{"formula": "Au1 In4 Ir1 Sr2", "sg": "Amm2", "xc": "r²SCAN", "elastic constant (C44) [GPa]": 25.1, "elastic constant (C55) [GPa]": 24.7, "elastic constant (C66) [GPa]": 52.0}
{"formula": "Cs3CeBi2Se6", "sg": "C2/m", "xc": "r2SCAN+rVV10", "volume [Å³ per atom]": 34.0}
{"formula": "Cr6 P4 U1", "sg": "Pmmn", "xc": "r²SCAN", "mean Bader basin volume (U) [Å³]": 19.1, "mean Bader basin volume (Cr) [Å³]": 10.9, "mean Bader basin volume (P) [Å³]": 17.5}
{"formula": "Au2 La1 Rh1", "sg": "I4/mmm", "xc": "r²SCAN", "electrons per atom (filled shells, La 5d)": 2.3, "band centre from the Fermi level (filled shells, La 5d) [eV]": -2.89, "electrons per atom (filled shells, La 4f)": 0.3, "band centre from the Fermi level (filled shells, La 4f) [eV]": -2.01, "electrons per atom (filled shells, Rh 4d)": 8.5, "band centre from the Fermi level (filled shells, Rh 4d) [eV]": -1.66}